Calculated properties

At the RPBE//rev-vdW-DF2 level, the reaction Ru(Me-amd)2(CO)2* + O* → Ru(Me-amd)(CO)2* + CH3NC(CH3)(O)NCH3* on Ru(10-11) (Me-amd: N,N'-dimethylacetamidinate) (remark: this method puts whole depositions too far uphill) shows a ΔE of reaction with adsorbates at infinite separation of -0.22 eV.